{"formula": "reaction Mo((CH3)3CN)2(N(CH3)2)2(NH3)* → Mo((CH3)3CN)2(HN(CH3)2)(N(CH3)2)(NH2)* on Mo/N-terminated β-Mo2N(001)", "xc": "rev-vdW-DF2", "remark": "this method puts whole depositions too far uphill; the program warned about an electronic state", "reaction energy with each species adsorbed separately [eV]": 0.08}
{"formula": "dissociation of adsorbed B2 into 2 B adatoms on the Al-terminated Al3Ti(110) surface", "xc": "RPBE//rev-vdW-DF2", "remark": "not checked against measurements; the surface itself rearranges", "reaction energy with each species adsorbed separately [eV]": 2.05}
{"formula": "reaction Ir(MeCp)(cod)* + H* → Ir(cod)* + MeCpH* on Ir(211)", "case": "MeCpH: 1-methylcyclopentadiene, cod: 1,5-cyclooctadiene", "xc": "rev-vdW-DF2", "remark": "this method puts whole depositions too far uphill", "reaction energy with each species adsorbed separately [eV]": -1.28}
{"formula": "decomposition of adsorbed CHCHC to adsorbed CHC and adsorbed CH on the Ru(0001) surface", "xc": "RPBE//rev-vdW-DF2", "remark": "not checked against measurements", "reaction energy with each species adsorbed separately [eV]": -0.25}
{"formula": "fragmentation of adsorbed Nb(CH3)2Cl into Nb(CH3)Cl and CH3 adspecies on Si-terminated NbSi2(10-12)", "xc": "rev-vdW-DF2", "remark": "this method puts whole depositions too far uphill; the surface itself rearranges", "reaction energy with each species adsorbed separately [eV]": -0.71}
{"formula": "decomposition of surface-bound HN(CH3)2 to surface-bound CH3NHCH2 and hydrogen adatom on Mo(110)", "xc": "r2SCAN+rVV10//rev-vdW-DF2", "remark": "not checked against measurements", "reaction energy with each species adsorbed separately [eV]": -0.76}
{"formula": "TiN (100), bare", "case": "reaction triazole → C2H3N3* (with its ring open; triazole = 1,2,4-triazole), supercell area of 1.16 nm²", "xc": "r2SCAN+rVV10", "remark": "not checked against measurements", "energy change of reaction from isolated reactants to adsorbed products [eV]": -2.09}
{"formula": "a-Si3N4 with 4.3 NH2/nm² and 4.3 NH/nm²", "case": "reaction [C4H8O]* + Ru(PhEt)(Et-chd) → [C4H8O]Ru(PhEt)* + Et-chd (Ru(PhEt)(Et-chd) = (1-ethyl-1,4-cyclohexadiene)(ethylbenzene)ruthenium) at a full inhibitor layer of butanal (bound by butanal → C4H8O*; 0.9 per nm²), supercell area of 1.16 nm²", "xc": "rev-vdW-DF2//r2SCAN+rVV10", "remark": "not checked against measurements; a spectator ligand has slipped on or left its metal; its edge-sharing tetrahedra may be unusually reactive; one patch of a glass that a learned potential made; the slab has a lower form", "energy change of reaction from isolated reactants to adsorbed products [eV]": 1.51, "ΔE_rxn (separated reactants → separated products) [eV]": 2.30}
{"formula": "amorphous Al2O3 with 7.2 OH/nm²", "case": "reaction [C5H7O2]* + WCl5 → Cl* + [C5H7O2]WCl4* at a full inhibitor layer of acetylacetone (enol) (bound by Hacac + OH* → C5H7O2* + H2O; 3.6 per nm²), less one molecule per cell,, supercell area of 1.11 nm²", "xc": "optB88-vdW//r2SCAN+rVV10", "remark": "not checked against measurements; a surface atom is drawn up, over an unknown barrier; includes a rearrangement of the surface; one patch of a glass that a learned potential made; the slab has a lower form", "energy change of reaction from isolated reactants to adsorbed products [eV]": -1.47}
{"formula": "bare Co(0001) surface", "case": "reaction Hf(NMe2)4 → C8H23HfN4* + H* (by C-H scission; Hf(NMe2)4 = tetrakis(dimethylamido)hafnium) at a full inhibitor layer of acetic acid (bound by AcOH → C2H3O2* + ½ H2; 6.8 per nm²), less one molecule per cell,, supercell area of 1.47 nm²", "xc": "r2SCAN+rVV10", "remark": "not checked against measurements; a product has no bond to the surface, and might desorb", "energy change of reaction from isolated reactants to adsorbed products [eV]": 0.33}
{"formula": "elementary step CO2* → CO* + O* at the Al/Ni-terminated (110) surface of NiAl", "xc": "optB88-vdW//rev-vdW-DF2", "remark": "not checked against measurements", "reaction energy with each species adsorbed separately [eV]": -0.69}
{"formula": "Nb(110) with 3.3 Cl per nm² on its terrace", "case": "etch step *NbCl2 + *Cl → NbCl3(g) (the Nb is an adatom, and takes Cl from the terrace), 1.23 nm² cell", "xc": "rev-vdW-DF2//r2SCAN+rVV10", "remark": "not checked against measurements", "reaction energy excluding product desorption [eV]": 0.46, "E(adsorbed product, lowest form found) − E(reactant state) [eV]": 0.24}
{"formula": "amorphous WO3 with 4.1 OH per nm² (a model of tungsten's native oxide)", "case": "reaction Ru(EtCp)(NC4H4) → RuC11H13N(H)* (in which the surface's O-H bond parts, with what it took from the surface in brackets; Ru(EtCp)(NC4H4) = (ethylcyclopentadienyl)(pyrrolyl)ruthenium), 1.46 nm² cell", "xc": "HSE06-D3(BJ)//r2SCAN+rVV10", "remark": "not checked against measurements; one patch of a glass that a learned potential made", "energy change of reaction from isolated reactants to adsorbed products [eV]": -1.77}
{"formula": "methyl-functionalized amorphous SiO2 (model of SiOCH) with 2.8 Si-CH3/nm² and 1.4 OH/nm²", "case": "reaction OH* + Si(nBu)(OH)3 → C4H11O3Si* + H2O (Si(nBu)(OH)3 = butyltrihydroxysilane), supercell area of 1.45 nm²", "xc": "HSE06-D3(BJ)//r2SCAN+rVV10", "remark": "not checked against measurements; one patch of a glass that a learned potential made; the slab may have a lower form", "energy change of reaction from isolated reactants to adsorbed products [eV]": -1.03, "ΔE_rxn (separated reactants → separated products) [eV]": -0.75, "E_des of the gaseous product [eV]": 0.28}
{"formula": "bond scission in CNH2* yielding CNH* + H* on Si-terminated TiSi(210) (axes chosen so that b < c < a)", "xc": "rev-vdW-DF2", "remark": "not checked against measurements", "reaction energy with each species adsorbed separately [eV]": 0.25}
{"formula": "CH2OH dissociation into CH2 and OH on the Si-terminated (011) surface of IrSi (lattice axes b < a < c)", "xc": "r2SCAN+rVV10//rev-vdW-DF2", "remark": "not checked against measurements", "reaction energy with each species adsorbed separately [eV]": -1.51}